OH-terminated amorphous InGaZnO4 (6.9 OH nm⁻²), surface Zn atom (bonded to 4 O; 2.6 Å below the adsorbate-free surface's top heavy atom) beside the adsorbed product of the step O-ZrCl3* + H2O → O-ZrCl2(OH)* + HCl (earlier: ZrCl4 binds at O-H and loses Cl as HCl), coverage 0.86 × 10¹⁴ cm⁻² by HSE06 ΔSCF on r²SCAN+rVV10 geometries (remark: its lab check passed, but had no case like this; one small patch, and a learned potential made the glass; the surface is metastable, as it has a lower form; the product may have lower forms) → core-level Zn 2p3/2 binding-energy shift (relative to the substrate's own line) 0.02 eV